DFT results

| Crystal | Symmetry | Method | Remark | C$_{11}$ [GPa] | C$_{12}$ [GPa] | C$_{13}$ [GPa] | C$_{33}$ [GPa] | C$_{44}$ [GPa] |
|---|---|---|---|---|---|---|---|---|
| rhombohedral AgPO$_3$ (silver metaphosphate) | R3m | SevenNet-l3i5 (machine-learned potential) | doubtful: the cell is unstable against strain in DFT | 10.55 | 70.24 | 9.97 | 31.15 | -37.98 |